First-principles data

Crystal & Space group & Case & Theory & Remark & Result \\
\hline
2H-AlN & - & (V_N–Sc_Al) defect complex, charge +2, spin 1/2, about Cs symmetry, nucleus: Sc with 3 N at 2.01 to 2.06 Å, part of the defect and with the most spin & r2SCAN on HSE06 geometries & transition-metal guests' couplings missed their lab check & isotropic ⁴⁵Sc hyperfine coupling constant A_iso 209 MHz; anisotropic hyperfine constant b of ⁴⁵Sc (A∥ = a + 2b) 24.9 MHz \\
WSSe bilayer at 50% of the way from AbA BcB to AbA CaC stacking, upper layer S-W-Se and lower layer Se-W-S (bottom to top) & - & 8 GPa pressure applied perpendicular to the layers, first letter is the lowest site, anion sites in capitals & LDA & not checked against measurements & ΔE (ΔH under pressure) vs. AbA BcB stacking 67.63 meV per unit cell; perpendicular distance between facing atomic planes of neighbouring layers 2.545 Å \\
CH3CH(CH3)OH* → CH3CH(CH3)O* + H* on Mo(110) already carrying 10.7 × 10¹⁴ O adatoms/cm² & - & slab cell with a surface area of 1.12 nm² & optB88-vdW//rev-vdW-DF2 & the same calculation in rev-vdW-DF2 missed its lab check on clean surfaces' barriers; the layer has a lower arrangement that the search missed; any barrier to entering the layer is left out & transition-state energy referenced to the vapour-phase reactant -0.68 eV \\
F⁻ attack on a Sc(OH)F(H2O)-OSc(OH)2(H2O) cluster representing Sc2O3 with Sc–O bond rupture in aqueous medium & - & 3 additional explicit water molecules, 1 M etchant, alternative to the lowest pathway found, incoming group binds to the metal first & PBE0-D3(BJ)/SMD//B3LYP-D4 & this method missed its lab check; the metal has fewer neighbors than in many solids, so may react far more easily than its film; the metal may hold too few waters; ωB97M-V's barriers on metals are below measured ones; forms with a further bridge, which can be much lower, were left out & ΔG‡(25 °C, largest rise from reactants or any earlier minimum) 39.8 kJ mol⁻¹ \\
anatase TiO2 & I41/amd & (N_O–Mg_Ti) defect complex, charge state 0, C1 symmetry & HSE06 at r2SCAN's lattice & - & d(N–O) at the defect 1.353 Å \\
CoSi & P213 & randomly placed interstitial O atoms, 12.0 per 100 lattice sites, begun with parallel moments & PBEsol & a cell changed shape, which a film might not allow; not fully relaxed & minimum O–O nearest-neighbor distance 2.31 Å; minimum O–Co nearest-neighbor distance 1.79 Å; minimum O–Si nearest-neighbor distance 1.69 Å; minimum Co–Co nearest-neighbor distance 2.40 Å; minimum Co–Si nearest-neighbor distance 2.07 Å; minimum Si–Si nearest-neighbor distance 2.37 Å \\
Y at the (10-12)[1-210] symmetric tilt grain boundary of hcp Ru & - & 0.69 nm² per solute atom & RPBE & the same calculation in r2SCAN missed its lab check & solute segregation energy to the lowest-energy site from a substitutional site in bulk Ru (negative if bound) -1.42 eV \\
interstitial H near the amorphous SiO2/β-Ga2O3(-201) interface & - & within amorphous SiO2, 1.6 Å off interface 2, attached to 1 O in charge state q = +1, to 1 Ga in charge state q = -1 & HISS & one site in one model; not converged with the cell's size; its depth differs with its charge; the same calculation in HSE06 missed its lab check & (+1/-1) defect level above E_V of β-Ga2O3 4.46 eV \\
near-interface In_P in the Al2O3/In-terminated InP(001) system & - & 7.8 Å into the InP from interface 2, the lower cation-terminated (001) face of InP against Al2O3, at a site bonded to 4 In & HISS & one site in one model; includes a wider rearrangement of the stack; the same calculation in HSE06 missed its lab check & disproportionation energy U_eff for 2 D^q → D^(q+1) + D^(q−1), q = +2 0.29 eV \\
CH2CHCC adsorbed on Si/Ti-terminated Ti5Si3(0001) & - & - & rev-vdW-DF2 & this method missed its lab check; the program warned about an electronic state & formation energy relative to CH4(g) and H2(g) 3.13 eV \\
TaC & Fm-3m & dissolved Pd, rich limits set by the pure elements or spontaneous vacancies, ignoring other compounds & optB86b-vdW on r2SCAN geometries & the same calculation in r2SCAN missed its lab check & equilibrium activation energy for diffusion by the C vacancy mechanism, relative to its most stable site (Ta-rich limit) 3.15 eV; equilibrium activation energy for diffusion by the C vacancy mechanism, relative to its most stable site (C-rich limit) 4.35 eV \\
α-Al2O3 & - & C_O, M_tot = 1 μ_B at q = +5, M_tot = 0 μ_B at q = +4, metastable state at q = +4 & r2SCAN & it has rearranged away from the named sites; one charge is never the lowest (negative U); the same atoms are lower as another defect; an unsure charge correction; one charge would lose its carrier to a band; such values missed their lab check & accepting-mode phonon energy ħΩ for charge state +5, along the +5/+4 configuration coordinate 50 meV; E_rel (q = +4, from the q = +5 geometry) 2.25 eV; Huang–Rhys factor in charge state +4, starting from the geometry of charge state +5 33; accepting-mode phonon energy ħΩ for charge state +4, along the +5/+4 configuration coordinate 63 meV; full width at half maximum of the emission band at 0 K for electron capture at charge +5 0.85 eV \\
hydroxylated MgO(111), with 13.1 bridging OH per nm² & - & band of the skeletal bend at N bonded to two C and Hf (mixed with the antisymmetric Hf-N stretch of N bonded to two C and Hf; rock of CH3 bonded to N; one mode per cell) at the reacting site after the step O-H* + Hf(NMe2)4 → O-Hf(NMe2)3* + HNMe2, 0.9 nm² cell & PBEsol & not checked against measurements; the product may have lower forms & infrared intensity per cell for polarization perpendicular to the surface 19 km/mol \\
strained Si pseudomorphic on Si0.75Ge0.25(001) & - & Si atom (bonded to 4 Si at 2.35 to 2.37 Å; 2.9 Å from the defect's centre; 7.6 Å into the Si0.75Ge0.25 from the interface) at interstitial H (charge -1; 7.7 Å into the Si0.75Ge0.25 from the interface) in a stack & PBEsol ΔSCF on HSE06 geometries & atoms' shifts narrowly missed their lab check; one small model of the interface; the frozen core made Si's shifts 12% too large in test molecules & Si 2p binding energy shift with respect to the same atom without the defect -0.23 eV; initial-state part of the defect-induced Si 2p BE shift (same atom, with vs. without the defect) -0.23 eV; contribution of final-state screening to the silicon 2p XPS shift compared with the same atom without the defect 0.00 eV \\
gaseous Te(NMe2) & - & name: (dimethylamido)tellurium & binary-encounter-Bethe (BEB) theory on G0W0 levels//ωB97X-D3(BJ) & not checked against measurements & total electron ionization cross section at 50 eV 14.1 Å²; total electron ionization cross section at 70 eV 14.3 Å²; total electron ionization cross section at 100 eV 13.4 Å²; total electron ionization cross section at 200 eV 10.2 Å²; total electron ionization cross section at 500 eV 5.77 Å²; total electron ionization cross section at 1000 eV 3.45 Å² \\
C-type Y2O3 & - & Zn_Y, 6-coordinate Y site, mean Y–O bond length 2.28 Å, spin-only moments 0 μB (charge -1) and 1 μB (charge -2) & HISS & it has rearranged away from the named sites; one charge is never the lowest (negative U); such values missed their lab check & E_abs for electron photoemission to the conduction band from q = -2 (vertical) 1.98 eV \\